PdF2 (space group P21/c) | hybrid DFT (HSE06) | energy of formation: -1.38 eV per atom [lab value: PdF2 (phase not stated): formation enthalpy = -112 kcal/mol (298 K)]
MoCoAl (space group F-43m, No. 216) | DFT (r2SCAN) | energy of formation: -0.10 eV per atom
BaPdPt2 (space group R-3m, No. 166) | DFT (r2SCAN) | energy of formation: -0.69 eV per atom
Sr7CrTa4V4O24 (space group Cmm2, No. 35) | hybrid DFT (HSE06) | energy of formation: -2.99 eV per atom
CuPt2Te2 (space group R-3m, No. 166) | DFT (r2SCAN) | energy of formation: -0.20 eV per atom
Lu3Au3Sb4 (space group I-43d, No. 220) | DFT-PBEsol | energy of formation: -0.75 eV per atom
Pd4Au3Bi (space group I4/mmm, No. 139) | r2SCAN+rVV10 | energy of formation: -0.17 eV per atom
SmHf2Rh3 (space group P4/mmm) | DFT (r2SCAN) | energy of formation: -0.89 eV per atom
AgHf3Ti8S16 (space group P-3m1) | DFT (r2SCAN) | energy of formation: -1.51 eV per atom
Li2CoO3 (space group C2/m, No. 12) | r2SCANh | energy of formation: -1.74 eV per atom
Ni3AuN (space group Cmcm) | DFT (r2SCAN) | energy of formation: 0.05 eV per atom
CuNiP2O7 (space group C2, No. 5) | r2SCAN+U | energy of formation: -2.00 eV per atom
CaPd3O7 (space group R-3, No. 148) | r2SCAN+rVV10 | energy of formation: -1.01 eV per atom
VGeSi (space group P4/nmm, No. 129) | DFT (r2SCAN) | energy of formation: -0.22 eV per atom
K3BiS3 (space group P213, No. 198) | r2SCAN+rVV10 | energy of formation: -1.15 eV per atom
Mn2Al2Ge (space group P4/nmm, No. 129) | DFT (r2SCAN) | energy of formation: -0.24 eV per atom
Li2GeOSe2 (space group Cmc21, No. 36) | DFT (r2SCAN) | energy of formation: -1.26 eV per atom
RuZn3 (space group P63/mmc, No. 194) | DFT (r2SCAN) | energy of formation: -0.14 eV per atom
behierite (TaBO4) | hybrid DFT (HSE06) | energy of formation: -2.80 eV per atom
NaHf20Al5Te10 (space group P4/m, No. 83) | r2SCAN+rVV10 | energy of formation: -0.58 eV per atom
BeZnAsI (space group Pna21, No. 33) | r2SCAN+rVV10 | energy of formation: -0.33 eV per atom
Ba15CdPt8O24 (space group Pm, No. 6) | DFT (r2SCAN) | energy of formation: -2.10 eV per atom
La2Lu3YMoSb2 (space group P-6m2, No. 187) | DFT (r2SCAN) | energy of formation: -0.67 eV per atom
Fe9Si12B3O40NH8 (space group P1, No. 1) | r2SCAN+U+rVV10 | energy of formation: -2.27 eV per atom